Calculated properties

## unmodified copper (110), ordered monolayer of the carboxylic acid C11H5F17O2 (R-COOH → RCOO* + ½ H2, R = 1H,1H,2H,2H-perfluorodecyl), 3.72 molecules/nm², 2 per cell
rev-vdW-DF2 results
tail gauche bond count: 0 per cell
mean number of surface anchoring bonds: 2.5 per molecule
bond length ⟨r(O_mol–Cu_surf)⟩: 2.02 angstrom

## unpassivated (0001) face of hexagonal La2O3, ordered monolayer of the thiol C10H5F17S (R-SH → RS* + H*, R = 1H,1H,2H,2H-perfluorodecyl, H* on a surface anion), 3.74 molecules/nm², 2 per cell
rev-vdW-DF2 results
remark: includes a rearrangement of the surface
tail gauche bond count: 0 per cell
mean number of surface anchoring bonds: 3 per molecule
bond length ⟨r(S_mol–La_surf)⟩: 3.06 angstrom

## bare Nb(110), ordered monolayer of the carboxylic acid C13H26O2 (R-COOH → RCOO* + ½ H2, R = dodecyl), 3.72 molecules per nm², 2 per cell
rev-vdW-DF2 results
remark: a carboxylate has bent over, and binds through its carbon too
tail gauche bond count: 0 per cell
mean number of surface anchoring bonds: 8 per molecule
bond length ⟨r(O_mol–Nb_surf)⟩: 2.22 angstrom
bond length ⟨r(C_mol–Nb_surf)⟩: 2.50 angstrom

## bare Ir(111), ordered monolayer of the carboxylic acid C11H5F17O2 (R-COOH → RCOO* + ½ H2, R = 1H,1H,2H,2H-perfluorodecyl), 3.14 molecules per nm², 2 per cell
rev-vdW-DF2 results
tail gauche bond count: 0 per cell
mean number of surface anchoring bonds: 2 per molecule
bond length ⟨r(O_mol–Ir_surf)⟩: 2.11 angstrom

## unmodified ruthenium (10-10), ordered monolayer of the carboxylic acid C9H18O2 (R-COOH → RCOO* + ½ H2, R = octyl), 3.49 molecules/nm², 2 per cell
rev-vdW-DF2 results
tail gauche bond count: 0 per cell
mean number of surface anchoring bonds: 2 per molecule
bond length ⟨r(O_mol–Ru_surf)⟩: 2.07 angstrom

## bare AlN(10-10), ordered monolayer of the carboxylic acid C12H22O2 (R-COOH → RCOO* + H*, R = undec-10-enyl, H* on a surface anion), 2.59 molecules per nm², 2 per cell
rev-vdW-DF2 results
tail gauche bond count: 2 per cell
mean number of surface anchoring bonds: 2 per molecule
bond length ⟨r(O_mol–Al_surf)⟩: 1.88 angstrom

## unmodified gold (111), ordered monolayer of the phosphonic acid C11H25O3P (R-PO(OH)2 → RPO3H* + ½ H2, R = undecyl), 4.58 molecules/nm², 1 per cell
rev-vdW-DF2 results
remark: without the herringbone reconstruction
tail gauche bond count: 0 per cell
mean number of surface anchoring bonds: 2 per molecule
bond length ⟨r(O_mol–Au_surf)⟩: 2.27 angstrom

## unpassivated θ-TaN(0001), Ta-terminated, ordered monolayer of the amine C4H11N (R-NH2 → RNH2*, R = butyl), 5.38 molecules/nm², 2 per cell
rev-vdW-DF2 results
tail gauche bond count: 0 per cell
mean number of surface anchoring bonds: 1 per molecule
bond length ⟨r(N_mol–Ta_surf)⟩: 2.36 angstrom